ordered MoS0.5SeTe0.5 in Cm, -1.2% uniaxial strain along [001]; PET-OMAD-S+D3(BJ) (machine-learned potential); cell volume per atom: 18.9 Å3/atom